Calculated properties

When BCa2ClN2 in R-3m is calculated with MPB, on r²SCAN with the gap of HSE06, the short-wavelength limit of anomalous group-velocity dispersion in a waveguide is 716 nm. When Al2CsGa2Sb3Te2 in P-4m2 is calculated with MPB, on r²SCAN+rVV10 with the gap of HSE06, the short-wavelength limit of anomalous group-velocity dispersion in a waveguide is 1049 nm. We ran MPB, on r²SCAN with the gap of HSE06 on Sn3Ge5Si2O20 in P2 and found that its short-wavelength limit of anomalous group-velocity dispersion in a waveguide is 545 nm. When B22P4S3 in R-3m is calculated with MPB, on r²SCAN with the gap of HSE06, the short-wavelength limit of anomalous group-velocity dispersion in a waveguide is 579 nm. When SiS in Pnma is calculated with r²SCAN+D4 with the gap of HSE06, the short-wavelength limit of anomalous group-velocity dispersion in a waveguide is 2388 nm. When orthorhombic perovskite CaO3Ti is calculated with MPB, on r²SCAN with the gap of HSE06, the short-wavelength limit of anomalous group-velocity dispersion in a waveguide is 693 nm. We ran MPB, on r²SCAN with the gap of HSE06 on B3BiO6 in P2_1 and found that its short-wavelength limit of anomalous group-velocity dispersion in a waveguide is 578 nm. When MgCN2 in R-3m is calculated with MPB, on r²SCAN with the gap of HSE06, the short-wavelength limit of anomalous group-velocity dispersion in a waveguide is 617 nm. We ran MPB, on r²SCAN with the gap of HSE06 on La2Y2Hf3O12 in P-1 and found that its short-wavelength limit of anomalous group-velocity dispersion in a waveguide is 551 nm. When β-CCuNS in R3m is calculated with MPB, on r²SCAN with the gap of HSE06, the short-wavelength limit of anomalous group-velocity dispersion in a waveguide is 751 nm. We ran MPB, on r²SCAN with the gap of HSE06 on AlO9SrTaTh2 in P2_1 and found that its short-wavelength limit of anomalous group-velocity dispersion in a waveguide is 546 nm. When Be2CN4Si3 in P-4m2 is calculated with MPB, on r²SCAN with the gap of HSE06, the short-wavelength limit of anomalous group-velocity dispersion in a waveguide is 490 nm. When Lu3Nb2O12Ta in C2/c is calculated with MPB, on r²SCAN with the gap of HSE06, the short-wavelength limit of anomalous group-velocity dispersion in a waveguide is 551 nm. We ran MPB, on r²SCAN with the gap of HSE06 on rhombohedral BaO3Ti in R3m and found that its short-wavelength limit of anomalous group-velocity dispersion in a waveguide is 648 nm. We ran MPB, on r²SCAN with the gap of G₀W₀@r²SCAN on cubic AlP (gap: G0W0) and found that its short-wavelength limit of anomalous group-velocity dispersion in a waveguide is 596 nm. When As2B6P in Fddd is calculated with MPB, on r²SCAN+rVV10 with the gap of HSE06, the short-wavelength limit of anomalous group-velocity dispersion in a waveguide is 840 nm. When Al2LuO6Sc in P2_1/m is calculated with MPB, on r²SCAN with the gap of HSE06, the short-wavelength limit of anomalous group-velocity dispersion in a waveguide is 517 nm. We ran MPB, on r²SCAN+rVV10 with the gap of HSE06 on 2H-CSi in P6_3mc and found that its short-wavelength limit of anomalous group-velocity dispersion in a waveguide is 479 nm. We ran MPB, on r²SCAN with the gap of HSE06 on B22P3S4 in P-3m1 and found that its short-wavelength limit of anomalous group-velocity dispersion in a waveguide is 508 nm. When AlLu2O6Sc in P2_1/c is calculated with MPB, on r²SCAN with the gap of HSE06, the short-wavelength limit of anomalous group-velocity dispersion in a waveguide is 513 nm. When La2S5Zr in Pnma is calculated with MPB, on r²SCAN+rVV10 with the gap of HSE06, the short-wavelength limit of anomalous group-velocity dispersion in a waveguide is 768 nm. When MgCd7Te8 in F-43m is calculated with MPB, on r²SCAN+rVV10 with the gap of HSE06, the short-wavelength limit of anomalous group-velocity dispersion in a waveguide is 981 nm. We ran MPB, on r²SCAN+rVV10 with the gap of HSE06 on AgAlP2S6 in P-31c (gap: HSE06) and found that its short-wavelength limit of anomalous group-velocity dispersion in a waveguide is 658 nm. When AsBCa16N32Si14 in P2 is calculated with MPB, on r²SCAN with the gap of HSE06, the short-wavelength limit of anomalous group-velocity dispersion in a waveguide is 572 nm.